Na2PbNiO4 in P4122 (temperature: 300) was studied in r2SCAN+U, where its four-phonon scattering fraction for heat-carrying modes at 300 K from the Boltzmann transport equation with r2SCAN+U equals 3.9 % and its MFP above which phonons contribute half of κL at 300 K from the Boltzmann transport equation with r²SCAN+U equals 78.0 nm.

A (201) slab of BiInSe2 in P4/mmm was studied in r2SCAN+rVV10, where its surface energy γ equals 0.34 J m⁻².

Within r2SCAN, Mg2ZnS3 in Imm2 is found to have a heat of formation of -1.42 eV per atom.

TiRu3O8 in Immm was studied in r2SCAN, where its hyperbolic bandwidth equals 0.00 eV, its chroma in the L*a*b* color space equals 2, its CIELAB lightness equals 60, its colour coordinate a* equals 0.00, its CIE b* equals -2 and its minimum ħω_p over polarizations equals 1.38 eV.

Within r2SCAN+rVV10, KTlIn2TeSe3 in P4/mbm is found to have a density ρ of 5.95 g/cm3, a decomposition energy (negative if stable) of 7 meV atom⁻¹ and a cohesive energy of 3.23 eV per atom.

Sc2Ti5O13 in P-1 was studied in r2SCAN, where its density ρ equals 4.10 g/cm3, its decomposition energy (negative if stable) equals 25 meV atom⁻¹ and its cohesive energy equals 6.86 eV per atom.

Ba4Sr4PbFe4Hf2O16Br6 in P-4m2 was studied in r2SCAN+U, where its maximum on-site magnetic moment equals 3.82 Bohr magnetons, its net magnetization equals 0.00 T and its energy by which FM order is favored over the best competing order equals -167 meV per magnetic atom.

WMoS4 in P-6m2 was studied in r2SCAN+rVV10, where its density ρ equals 6.24 g/cm3, its decomposition energy (negative if stable) equals 0 meV atom⁻¹ and its cohesive energy equals 5.40 eV per atom.